We ran HSE06 hybrid DFT on ZrN in P-62m and found that its density of electronic states g(E) within roughly 0.2 eV on either side of the Fermi level is 0.533 states/eV per atom.
We ran WC on Ti6Al2C in Fm-3m and found that its density of electronic states g(E) within roughly 0.2 eV on either side of the Fermi level is 1.429 states/eV per atom, its spin polarization ratio near the Fermi energy is -17.12 % and its highest spin magnetic moment among all atomic sites is 0.132 μ_B.